Computed values

LaZrCo2Sn2 in P-3m1 / DFT (PBEsol) / mean density of states in a window of roughly ±0.2 eV centred on EF 0.579 states/eV per atom / G_VRH 57.16 GPa / VRH Young's modulus 144.0 GPa / elastic tensor component C11 203.7 GPa / elastic tensor component C12 71.46 GPa / elastic tensor component C13 61.21 GPa
ordered Mg0.75Zn0.25Se in P-43m / PET-OMAD-S (machine-learned potential) / B0 49 GPa
C2BiO3 in C2/m, under biaxial strain of -1.6% in the (100) plane / G0W0+BSE / binding energy E_bind of the lowest momentum-direct exciton 1.538 eV / refractive index n at 589 nm with electron-hole interaction 2.179
LaPdZnGe2 in I-4m2, under biaxial strain of -2% in the (110) plane / BEEF-vdW / mean density of states in a window of roughly ±0.2 eV centred on EF 0.277 states/eV per atom / strain energy 7.796 meV per atom / mean in-plane stress σ∥ (positive = tensile) -3.064 GPa